Simulation summary

## Si, vacancy-sulfur pair (V_Si–S_Si), charge -1, spin 1/2, about Cs symmetry, nucleus: Si with 4 Si at 2.36 to 2.40 Å, 4.14 Å from the atom with the most spin, mean of 2 alike
HSE06 results
remark: sensitive to the k-mesh; rough, as it's sensitive to the k-mesh; the isotropic part lacks core polarization
isotropic ²⁹Si hyperfine coupling a: -32.3 MHz
axial ²⁹Si hyperfine coupling b (A∥ = a + 2b): -3.94 MHz

## α-quartz SiO2 in P3221, vacancy of O next to interstitial H, charge 0, spin 1/2, about C1 symmetry, nucleus: Si with 3 O at 1.62 to 1.64 Å, with the most spin
DD-PBE0 on HSE06 geometries results
remark: this charge is never the stable one; the isotropic part lacks core polarization
isotropic ²⁹Si hyperfine coupling a: -1190 MHz
axial ²⁹Si hyperfine coupling b (A∥ = a + 2b): -61.2 MHz

## β-Si3N4, hydrogen-vacancy pair (H_i–V_N), charge +1, spin 1/2, on the N site with 3 Si at a mean 1.73 Å, about Cs symmetry, nucleus: Si with 3 N at 1.71 to 1.73 Å, with the most spin
DD-PBE0 on HSE06 geometries results
remark: this charge is never the stable one; the isotropic part lacks core polarization
isotropic ²⁹Si hyperfine coupling a: -327 MHz
axial ²⁹Si hyperfine coupling b (A∥ = a + 2b): -25.9 MHz

## 4H-SiC, nickel dopant on a silicon site, 4H polytype, charge 0, spin 1, on the hexagonal site of Si, about Cs symmetry, nucleus: Si with 4 C at 1.87 to 1.89 Å, 3.11 Å from the atom with the most spin, mean of 2 alike
r²SCAN on HSE06 geometries results
remark: the isotropic part lacks core polarization
isotropic ²⁹Si hyperfine coupling a: -7.34 MHz
axial ²⁹Si hyperfine coupling b (A∥ = a + 2b): -0.81 MHz